With r2SCAN with the gap of HSE06, with independent particles, we obtain for tetragonal Ge2Hf2NiPd in P-4m2 a film extinction coefficient at 365 nm of 2.41 and a film RI at 365 nm of 4.17.
With r2SCAN, with independent particles, we obtain for Ba4Cu3Si20 in Pm-3n a film extinction coefficient at 365 nm of 3.02 and a film RI at 365 nm of 3.75.
Calculations on monoclinic As4FeOs in P2/m with r2SCAN with the gap of HSE06, with independent particles yield a film extinction coefficient at 365 nm of 1.38 and a film RI at 365 nm of 4.83.
With r2SCAN, with independent particles, we obtain for Nb8V2Tc4O7 in P4/mmm a film extinction coefficient at 365 nm of 3.07 and a film RI at 365 nm of 2.86.